{"formula": "Ca4Ga6O13", "sg": "I-43m", "xc": "MACE-MPA-0 (machine-learned potential)", "Hill-averaged shear modulus GH [GPa]": 25.47, "VRH-averaged elastic modulus E [GPa]": 69.16, "C11 [GPa]": 110.5, "C12 [GPa]": 66.28, "C44 [GPa]": 27.99, "polycrystalline Poisson's ratio ν (Hill average)": 0.358}
{"formula": "ZnHf4InC2", "sg": "P-6m2", "xc": "SevenNet-0 (machine-learned potential)", "Hill-averaged shear modulus GH [GPa]": 47.21, "VRH-averaged elastic modulus E [GPa]": 125.4, "C11 [GPa]": 203.5, "C12 [GPa]": 86.32, "C13 [GPa]": 92.89, "C33 [GPa]": 152.1}
{"formula": "LaInSe2", "sg": "Amm2", "xc": "PBEsol", "Hill-averaged shear modulus GH [GPa]": 35.81, "VRH-averaged elastic modulus E [GPa]": 90.44, "polycrystalline Poisson's ratio ν (Hill average)": 0.263, "polycrystalline longitudinal sound velocity [km/s]": 4.073, "vt (polycrystal) [km/s]": 2.310, "Debye temperature from elastic wave velocities [K]": 259.9}
{"formula": "Sb4S2Te3Se", "sg": "Pm", "xc": "PET-MAD-S 1.6+D3(BJ) (machine-learned potential)", "Hill-averaged shear modulus GH [GPa]": 17.03, "VRH-averaged elastic modulus E [GPa]": 42.00, "highest zone-center phonon frequency of the computed cell [cm⁻¹]": 218.4, "energy of mixing ΔE_mix (reference states: Sb2STe2 and Sb2SSe2, both in space group R-3m) [meV atom⁻¹]": 1.865, "polycrystalline Poisson's ratio ν (Hill average)": 0.233}
{"formula": "SrGaSb", "sg": "P3m1", "xc": "PET-OMat-S+D3(BJ) (machine-learned potential)", "Hill-averaged shear modulus GH [GPa]": 17.61, "VRH-averaged elastic modulus E [GPa]": 46.07, "C11 [GPa]": 76.69, "C12 [GPa]": 21.17, "C13 [GPa]": 36.62, "C33 [GPa]": 38.08}
{"formula": "Li4CaN2", "sg": "I41/amd", "xc": "PET-OMAD-S (machine-learned potential)", "Hill-averaged shear modulus GH [GPa]": 39.84, "VRH-averaged elastic modulus E [GPa]": 97.85, "C11 [GPa]": 161.9, "C12 [GPa]": -2.35, "C13 [GPa]": 22.62, "C33 [GPa]": 130.1}
{"formula": "B4CO4", "sg": "I-4", "xc": "SevenNet-l3i5+D3(BJ) (machine-learned potential)", "Hill-averaged shear modulus GH [GPa]": 201.6, "VRH-averaged elastic modulus E [GPa]": 477.1, "C11 [GPa]": 458.3, "C12 [GPa]": 150.5, "C13 [GPa]": 150.3, "C33 [GPa]": 439.8}
{"formula": "Ag2CdGeSe2S2", "sg": "P1", "xc": "PBEsol", "Hill-averaged shear modulus GH [GPa]": 15.60, "VRH-averaged elastic modulus E [GPa]": 42.75, "polycrystalline Poisson's ratio ν (Hill average)": 0.370, "polycrystalline longitudinal sound velocity [km/s]": 3.738, "vt (polycrystal) [km/s]": 1.698}